MgZnSi2O6 (R3), V substituting for Si (site 1 of 2), 1 in 8; DFT-r2SCAN; net μ_spin per cell 1 μB; highest spin magnetic moment among all atomic sites 0.798 μB
ordered CdS0.5Se0.5(11-20) surface (P3m1), film thickness 8.4 Å; DFT-PBEsol; average nearest-neighbour interatomic distance 2.502 angstrom; vertical distance between the film's topmost and bottommost nuclei 6.929 angstrom; minimum interatomic distance 2.442 angstrom